{"formula": "Si-O bond cleavage of cluster Si(CH2OH)(OH)2-OSiH3 (modelling a low-k film or a silane monolayer) by aqueous HF", "case": "3 added explicit waters, c(etchant) = 1 mol/L, along the associative path", "xc": "ωB97M-V/SMD//B3LYP-D4", "remark": "this method missed its lab check", "in vacuo electronic energy contribution to the free energy of activation at 25 °C [kJ/mol]": -31.3, "continuum solvation correction ΔΔG_solv to the free-energy barrier at 25 °C [kJ/mol]": 5.7, "ΔZPVE term in ΔG‡ (25 °C) [kJ/mol]": 18.5, "ΔH‡_thermal (25 °C, excl. ZPE) [kJ/mol]": -6.2, "−TΔS contribution to ΔG‡ at 25 °C [kJ/mol]": 64.6}
{"formula": "cleavage of the Si–O bond by aqueous HF2⁻ in the Si(OSiH3)F2-OSiH3 cluster model of SiO2", "case": "6 added explicit waters, c(etchant) = 1 mol/L, along the associative path", "xc": "ωB97M-V/SMD//B3LYP-D4", "remark": "this method missed its lab check", "in vacuo electronic energy contribution to the free energy of activation at 25 °C [kJ/mol]": 4.5, "continuum solvation correction ΔΔG_solv to the free-energy barrier at 25 °C [kJ/mol]": -36.9, "ΔZPVE term in ΔG‡ (25 °C) [kJ/mol]": 3.8, "ΔH‡_thermal (25 °C, excl. ZPE) [kJ/mol]": -0.5, "−TΔS contribution to ΔG‡ at 25 °C [kJ/mol]": 60.0}